Computed values

Calculations on the I-42d CuAlSe<sub>2</sub> (103)/Cm ScAl<sub>3</sub>N<sub>4</sub> (010) [wurtzite (11-20)] heterojunction with r2SCAN+rVV10 with HSE06 band edges yield a VBO (CuAlSe<sub>2</sub> relative to ScAl<sub>3</sub>N<sub>4</sub>) of 0.687 eV and a CBO (CuAlSe<sub>2</sub> relative to ScAl<sub>3</sub>N<sub>4</sub>) of -2.04 eV.
Calculations on the Fm-3m Xe (110)/P4/nmm LaCuOSe (100) heterojunction with r2SCAN+rVV10 with HSE06 band edges yield a VBO (Xe relative to LaCuOSe) of -3.88 eV and a CBO (Xe relative to LaCuOSe) of 0.461 eV.
Calculations on Pt on top of AlAs (110) with r2SCAN with HSE06 band edges (remark: this method failed a lab check: a barrier's change between two contacts on one III–V crystal; this method failed a lab check: a barrier's change between two nitrides or other such compounds on Si or Ge) yield an electron Schottky barrier of 1.04 eV and a hole Schottky barrier of 0.951 eV. Experiment gives Pt on AlAs a Schottky barrier for electrons of 1 eV (300 K, n-type, highest reported value).
With r2SCAN+rVV10 with HSE06 band edges, we obtain for monolayer Ca(OH)<sub>2</sub> stacked on monolayer MoSTe (remark: this method failed a lab check: barrier for holes) a VBO (MoSTe relative to Ca(OH)<sub>2</sub>) of 1.45 eV.
With r2SCAN+rVV10, we obtain for R-3 Pd<sub>20</sub>Te<sub>7</sub> (11-20)/Pm-3m MgAu (110) a W<sub>sep</sub> of 2.17 J/m^2, a d<sub>min</sub> (film–substrate) of 2.56 Å and a contact potential difference of 0.778 eV.
With r2SCAN+rVV10, we obtain for Cmm2 V<sub>2</sub>MoO<sub>8</sub> (010)/Fd-3m Si (110) a W<sub>sep</sub> of 2.54 J/m^2, a d<sub>min</sub> (film–substrate) of 1.68 Å and an interfacial dipole of 1.51 eV.
With r2SCAN, we obtain for a stack with Ho oxide between amorphous SiO<sub>2</sub> and amorphous HfO<sub>2</sub> (remark: a learned potential made the glass) a threshold voltage shift of -0.288 V, a thickness increase of 2.47 Å and an energy per cation with respect to the bulk crystalline oxide of -0.033 eV.
Calculations on a Pm-3m AuZn (110)/I4/mmm La<sub>2</sub>O<sub>2</sub>Te (103) stack with r2SCAN+rVV10 with HSE06 band edges (remark: this method failed a lab check: a barrier's change between two metals on one substrate) yield an electron Schottky barrier of 1.60 eV and a hole Schottky barrier of 1.02 eV.
Calculations on R32 Ni<sub>3</sub>Se<sub>2</sub> (10-11)/P6<sub>2</sub>22 CrSi<sub>2</sub> (10-10) with r2SCAN+rVV10 yield a d<sub>min</sub> (film–substrate) of 2.25 Å.
Calculations on F-43m zinc selenide (110)/Fm-3m cesium hexachloroplatinate (110) with r2SCAN+rVV10 yield a W<sub>sep</sub> of 0.197 J/m^2, a d<sub>min</sub> (film–substrate) of 2.55 Å and an interfacial dipole of -0.0764 eV.
Calculations on the ZrSiS/α-In<sub>2</sub>Se<sub>3</sub> monolayer (tetrahedral In down) contact with r2SCAN+rVV10 with HSE06 band edges (remark: this method failed a lab check: a barrier's change between two contacts, against spectra) yield an electron Schottky barrier of 0.764 eV and a hole Schottky barrier of 0.774 eV.
With r2SCAN+rVV10 with HSE06 band edges, we obtain for the Pnma Nd<sub>2</sub>S<sub>3</sub> (101)/Fm-3m K<sub>2</sub>Te (110) heterojunction (remark: 4f levels left out) a VBO (Nd<sub>2</sub>S<sub>3</sub> relative to K<sub>2</sub>Te) of -0.485 eV and a CBO (Nd<sub>2</sub>S<sub>3</sub> relative to K<sub>2</sub>Te) of -1.84 eV.
Calculations on monolayer Bi<sub>2</sub>Te<sub>2</sub>S stacked on monolayer BiTeBr with r2SCAN+rVV10 yield an interlayer binding energy per unit area of 11.1 meV Å⁻², an interlayer spacing of 3.54 Å and an interfacial dipole of -0.0233 eV.
With r2SCAN+rVV10, we obtain for P2<sub>1</sub>3 ZrOS (100)/Cmce LaOS (201) a W<sub>sep</sub> of 1.69 J/m^2, a d<sub>min</sub> (film–substrate) of 1.95 Å and an interfacial dipole of 0.558 eV.
Calculations on Sr<sub>3</sub>Cu<sub>2</sub>Sc<sub>2</sub>O<sub>5</sub>S<sub>2</sub> [I4/mmm] with TASK yield a theoretical offset of the lowest direct gap above the band gap from the TASK meta-GGA of 0.00 eV.
Calculations on I4/mcm Mo5Si3(110) on P3121 GeO2(10-11) with r2SCAN+rVV10 yield a d<sub>min</sub> (film–substrate) of 2.20 Å and an interfacial dipole of -0.0802 eV.
Calculations on Ibam Ba2ZnAs2(010) on Fm-3m ZrO2(111) with r2SCAN+rVV10 with HSE06 band edges yield a VBO (Ba<sub>2</sub>ZnAs<sub>2</sub> relative to ZrO<sub>2</sub>) of 3.27 eV and a CBO (Ba<sub>2</sub>ZnAs<sub>2</sub> relative to ZrO<sub>2</sub>) of -0.609 eV.
Calculations on P2<sub>1</sub>/c MoO<sub>2</sub> (10-1)/Pnma BaCO<sub>3</sub> (001), lattice match 2 with r2SCAN+rVV10 yield a d<sub>min</sub> (film–substrate) of 2.86 Å and an interfacial dipole of 1.82 eV.
Calculations on the (110) surface of NaNi4Zn8 [I4/mmm] (no spin) with r2SCAN yield an E<sub>surf</sub> of 1.34 J/m^2.
Calculations on Ccce AuSn<sub>4</sub> (010)/Fm-3m Mg<sub>2</sub>Ge (110) with r2SCAN+rVV10 (remark: this method failed a lab check: work of separation) yield a W<sub>sep</sub> of 0.939 J/m^2.
Calculations on P4/mmm MnGa (110)/Cmcm CaAg (010) with r2SCAN+rVV10 yield a W<sub>sep</sub> of 1.60 J/m^2, a d<sub>min</sub> (film–substrate) of 2.85 Å and a contact potential difference of 1.81 eV.
Calculations on a P-3m1 Ta<sub>2</sub>C (01-11)/Pnma SrHfO<sub>3</sub> (010) stack with r2SCAN+rVV10 with HSE06 band edges (remark: this method failed a lab check: a barrier's change between two metals on one substrate) yield an electron Schottky barrier of 1.60 eV and a hole Schottky barrier of 4.14 eV.
With r2SCAN+rVV10, we obtain for P42/mnm CoF2(100) on Fd-3m Ge(110) a W<sub>sep</sub> of 1.03 J/m^2, a d<sub>min</sub> (film–substrate) of 1.87 Å and an interfacial dipole of 0.185 eV.
With r2SCAN+rVV10 with HSE06 band edges, we obtain for Pca21 PtGeSe(010) on Fd-3m ZnCr2O4(100) a VBO (PtGeSe relative to ZnCr<sub>2</sub>O<sub>4</sub>) of 2.02 eV and a CBO (PtGeSe relative to ZnCr<sub>2</sub>O<sub>4</sub>) of -1.33 eV.
Calculations on P6<sub>3</sub>/mmc Na<sub>3</sub>Sb (10-10)/P3<sub>2</sub>21 SiO<sub>2</sub> (10-10) with r2SCAN+rVV10 yield a d<sub>min</sub> (film–substrate) of 2.15 Å.
Calculations on Fm-3m Ag (100)/P4<sub>2</sub>/mnm SnO<sub>2</sub> (110) with r2SCAN+rVV10 yield a d<sub>min</sub> (film–substrate) of 2.15 Å and an interfacial dipole of -1.73 eV.
Calculations on Pt (111)/wolframite-type InTaO<sub>4</sub> (010) with r2SCAN+rVV10 with HSE06 band edges yield an electron Schottky barrier of 2.26 eV.
With r2SCAN+rVV10 with HSE06 band edges, we obtain for Pm-3m TmMg(100)/I-42m copper zinc germanium sulfide (001) (remark: this method failed a lab check: a barrier's change between two metals on one substrate; 4f levels left out) an electron Schottky barrier of 0.718 eV and a hole Schottky barrier of 0.943 eV.
Calculations on Ag2GeTe3 [Imm2] with r2SCAN+rVV10 yield a formation enthalpy of -0.04 eV/atom.
With r2SCAN+rVV10, we obtain for I-42d AgGaS<sub>2</sub> (101)/P4mm BaTiO<sub>3</sub> (100) a W<sub>sep</sub> of 0.916 J/m^2, a d<sub>min</sub> (film–substrate) of 1.87 Å and an interfacial dipole of 1.48 eV.
With r2SCAN+rVV10, we obtain for P2<sub>1</sub>3 CoSi (100)/I-42d AgGaSe<sub>2</sub> (101) a d<sub>min</sub> (film–substrate) of 2.38 Å and an interfacial dipole of -0.188 eV.
With r2SCAN+rVV10, we obtain for Pm-3m HfRu (100)/C2/m Al<sub>2</sub>O<sub>3</sub> (100) a d<sub>min</sub> (film–substrate) of 2.34 Å and an interfacial dipole of 1.86 eV.